Calculated properties

At the MS-B86bl level, the (10-10) surface of FeGa2Al6 (space group P-62m) (6.1 Å film) shows an electron work function of 4.15 eV.

According to MACE-MPA-0 (machine-learned potential), Y5SbBi4 (space group I4/m) has a cell volume per atom of 31.6 Å3/atom.